First-principles data

Formula  Space group  Case  Method  Remark  Result
gas-phase oxidative addition Pt(CH3)2(cod) + CH3CH2I → Pt(C2H5)(CH3)2(cod)I  -  cod: 1,5-cyclooctadiene  transition-state theory with Eckart tunneling on ωB97M-V//ωB97X-D3(BJ)  this method missed its lab check on rates; may be far slower at low pressure; backside and radical paths weren't searched  log10 of the per-collision reaction probability at 100 °C in the high-pressure limit -27.3; log10 of the per-collision reaction probability at 200 °C in the high-pressure limit -22.8; log10 of the per-collision reaction probability at 300 °C in the high-pressure limit -19.8; log10 of the per-collision reaction probability at 400 °C in the high-pressure limit -17.7
zinc-blende InSb  -  bismuth substitutional on indium  DFT-HSE06  a further charge may be stable; a lower state may be missing; this method missed its lab check  highest stable charge state 1 e
initially bare GaAs(110), after adsorbing 17.7 F per nm²  -  reaction F(g) → F(surface), 1.35 nm² cell  HSE06//r2SCAN+rVV10  r2SCAN+rVV10 missed its lab check on metals; a rebuilt layer, which a real surface needn't reach  average reaction energy from zero to this coverage -4.03 eV
alpha-quartz SiO<sub>2</sub>  -  complex formed by an aluminum substitutional on silicon and a carbon substitutional on silicon, global-minimum configuration found for each charge state  DFT-r2SCAN  the supercell may bias an open shell's anisotropy; not checked against measurements  P<sub>min</sub> (q = +1, E<sub>F</sub> at VBM), lowest principal value of the elastic dipole tensor P<sub>ij</sub> (P > 0 for expansion) -4.1 eV; intermediate principal value of the elastic dipole tensor (positive = expansive) for charge state +1, Fermi level at the VBM -2.5 eV; maximum eigenvalue of the elastic dipole tensor P<sub>ij</sub> for q = +1 and E<sub>F</sub> = E<sub>VBM</sub> (positive = expansive) 6.5 eV
Si vacancy near the SiO<sub>2</sub>/4H-SiC(1-100) interface  -  interface 1, 2.8 Å deep in SiC (4H polytype), site with C coordination number 4  DFT-HSE06  one site in one model; one charge is only metastable; this method missed its lab check  vertical -3 → -4 trap level referenced to the VBM of 4H-SiC 3.96 eV; structural relaxation energy after vertical charging, q = -3 to q = -4 0.44 eV; vertical -4 → -3 trap level referenced to the VBM of 4H-SiC 3.09 eV; structural relaxation energy after vertical charging, q = -4 to q = -3 0.42 eV; mass-weighted displacement ΔQ between charge states -3 and -4 0.9 amu^½ Å
4H-SiC  P6<sub>3</sub>mc, no. 186  complex formed by a carbon-on-silicon antisite defect and a vanadium substitutional on silicon, 4H polytype, charge 0, spin 1/2, on the quasi-cubic site of Si and the quasi-cubic site of Si, about C1 symmetry, nucleus: V with 4 C at 1.96 to 1.99 Å, part of the defect and with the most spin  r2SCAN on HSE06 geometries  not checked against measurements  ⁵¹V quadrupolar coupling constant 4.07 MHz
ZnCu  Pm-3m, no. 221  shear plane (110), shear direction [1-11], remaining stresses zero  DFT-r2SCAN  this method missed its lab check; so low a stress is rough, and there may be a later peak  theoretical shear strength at the first true-stress peak 0.70 GPa; ratio of ideal shear strength to shear modulus 0.060
clean GaSb (110)  -  reaction As(CH3)3(g) → As(CH3)2* + CH3* (dissociative adsorption; As(CH3)2 goes to the Sb atom and CH3 to the Ga atom) at two bonded surface atoms (bare Ga and bare Sb), 1.58 nm² slab cell  RPBE//r2SCAN+rVV10  not checked against measurements  adsorption energy before reaction (negative if bound) -0.12 eV; reaction energy at the most stable site found, from separated reactants to product -0.03 eV
(001) face of silicon (2×1 structure, rest of the surface covered with H)  -  band of the rock of GeH3 bonded to Si (mixed with the motion of the slab's own bonds; 2 modes per cell) at the reacting site after the step Ge2H6(g) → GeH3* + GeH3* (at the two atoms of one dimer (bare Si and bare Sn)), lateral cell size 2.4 nm²  r2SCAN+rVV10  the product may have lower forms  intensity-weighted centroid of the harmonic frequencies 469 cm-1; harmonic freq. (deuterated, H → D) 373 cm-1
vapor-phase ligand metathesis of AlF<sub>3</sub> with SiCl(CH<sub>3</sub>)<sub>3</sub> giving AlClF<sub>2</sub> and SiF(CH<sub>3</sub>)<sub>3</sub>  -  -  ωB97X-D3(BJ)  -  newly formed Al–Cl bond distance in product 1 2.06 Å; Mayer's bond order for the new aluminum-chlorine bond in the first-listed product 1.27; Hirshfeld charge of Al in the first product 0.75 e; r_Si–F (new bond in product 2) 1.62 Å; MBO of the newly formed Si–F bond in product 2 1.07; Hirshfeld charge at the Si center of the second product 0.45 e
antiparallel bilayer of GaSe-type AlSe on GaSe sliding from AbbA BaaB to AbbA CbbC stacking  -  atomic planes listed from the bottom, A/B/C for anions, layers strained to share one in-plane unit cell  DFT (LDA)  not checked against measurements  in-plane lattice constant 3.701 Å; change in the electrostatic potential step (top vacuum minus bottom vacuum) 28.0 mV; switchable 2D polarisation (half the magnitude of the change in vertical dipole per unit area) 0.124 pC/m; sliding barrier out of AbbA BaaB stacking 13.91 meV per unit cell; sliding barrier per area (out of AbbA BaaB stacking) 1.173 meV/Å²; sliding barrier out of AbbA CbbC stacking 11.37 meV per unit cell
acetylacetone (enol) adsorbed on bare diamond(100), with symmetric dimers (2×1)  -  undissociated, 0.99 molecules/nm²  r2SCAN+rVV10  at best metastable, as a reacted form is lower in r2SCAN+rVV10  net QTAIM charge of the adsorbate -0.36 e; ΔE<sub>vac</sub> on adsorption -0.55 eV
Ge  Fd-3m, no. 227  ordered alloy with gallium at a site fraction x = 1/16 on the germanium sublattice, Ge<sub>15</sub>Ga (R3m), uncharged cell, stretched in the [111] direction with all other strains free to relax  HSE06 on r2SCAN geometries  not checked against measurements; a rough estimate, from a coarse k-mesh; earlier instabilities weren't tested  ideal tensile strength estimated at the r2SCAN peak strain 15.6 GPa
amorphous InGaZnO<sub>4</sub> with an amorphous Al<sub>2</sub>O<sub>3</sub> overlayer  -  Al atom (bonded to 4 O at 1.67 to 1.89 Å; 2.7 Å from the defect's centre; 4.1 Å into the amorphous Al2O3 from the interface) at an O vacancy with added N (charge +5; 1.8 Å into the amorphous Al2O3 from the interface) in a stack  DFT-HSE06  one small model of the interface; includes a wider rearrangement of the stack; an unsure alignment; atoms move off their sites  ground-state Al partial charge from intrinsic atomic orbitals 1.37 e
Ca segregated at the Σ5 (310)[001] symmetric tilt grain boundary in bcc Mo  -  replacing Mo at the most open boundary site, coverage of one solute atom per 0.78 nm²  DFT-r2SCAN  this method missed its lab check  E<sub>seg</sub> vs. substitutional solute in bulk Mo (E<sub>seg</sub> < 0: segregation favored) -1.05 eV
amorphous GaZnO_x (Ga/Zn = 1/5)  -  Zn atom (bonded to 5 O; to 4 O without the defect; 2.95 Å from the defect) at an O vacancy holding two H (charge +2; as one H on metal and a hydroxyl; the missing O was bonded to 1 Ga and 3 Zn; nearest metals Ga at 1.7 Å, Zn at 2.1 Å, Zn at 2.1 Å, Zn at 2.3 Å and Zn at 3.4 Å)  DFT-r2SCAN  not checked against measurements; a learned potential made the glass; without the cell's charged background, about 0.2 eV higher per unit of positive charge; with the core hole its sign may differ  Zn 1s BE shift (initial state only) vs. mean Zn BE of the defect-free film -0.10 eV; initial-state zinc 1s core-electron binding energy minus that of the same atom without the defect -0.14 eV